Calculated properties

| compound | system | theory | remark | core-level Zr 3d5/2 binding energy (from the vacuum level of the adsorbate-free surface, calibrated to one measured line) [eV] |
|---|---|---|---|---|
| hydroxylated m-ZrO2(-111) at a bridging OH coverage of 4.5 nm⁻² | surface Zr atom (bonded to 6 O, and to C of the adsorbate; 1.2 Å below the adsorbate-free surface's top heavy atom) beside the adsorbed product of the step O-Zr(NMe2)3* → O-Zr(NMe2)(NMeCH2)* + HNMe2 (earlier: Zr(NMe2)4 binds at O-H and loses NMe2 as HNMe2), surface concentration Γ = 0.75 nm⁻² | r2SCAN ΔSCF on r2SCAN+rVV10 geometries | its lab check passed, but had no case like this; its calibration, in a metal, may not carry over; the product may have lower forms; less sure for a transition metal in a compound | 186.09 |